Task: estimate the DFT (PBE) result for trigonal Pb2Sc2Se5 in P3m1 (ordering with P3m1 symmetry, 29% of pairs unlike) (remark: doubtful: it includes the strain energy of another functional's geometry).
Answer: total energy with respect to the P-3m1 configuration with 29% unlike-atom pairs 70.72 meV/atom